Simulation summary

Ge3Te4 [R-3m, No. 166] by r2SCAN+rVV10 => bulk elastic modulus 38 GPa